Calculated properties

According to MACE-MPA-0 (machine-learned potential), monoclinic Ag₂HgGeS₂Te₂ (space group C2, No. 5) (-1.5% uniaxial strain parallel to [010]) has a mean atomic volume of 28 A^3/atom.
According to HSE06 hybrid DFT, tetragonal Ag₂HgGeTe₄ (space group I4̄2m, No. 121) has a mean atomic volume of 32 A^3/atom.